Formula	Case	Functional	Remark	Log10 of the backward rate constant in s⁻¹ (300 °C, per site at unit coverages)	Log10 of the reaction probability per collision from the gas (300 °C, if the layer doesn't block it)
HF* → F* + H* on F-precovered Ru(0001) (11.8 F atoms/nm²)	A = 1.02 nm²	harmonic transition-state theory on r2SCAN+rVV10//rev-vdW-DF2	the same calculation in rev-vdW-DF2 missed its lab check on clean surfaces' barriers	9.4	-11.6